formula & system & theory & remark & core-level Cu 2p3/2 binding energy (from the Fermi level, calibrated to one measured line) [eV] & core-level Cu 2p3/2 binding-energy shift (relative to the substrate's own line) [eV] \\
\hline
bare Cu(111) & surface Cu atom (bonded to 9 Cu, and to Al of the adsorbate; level with the adsorbate-free surface's top heavy atom; one of 2 alike) beside the adsorbed product of the step AlHMe2 → AlMe2* + H*, coverage 1.14 per nm² & PBEsol ΔSCF on r²SCAN+rVV10 geometries & its lab check passed, but had no case like this; the product may have lower forms & 932.69 & -0.12 \\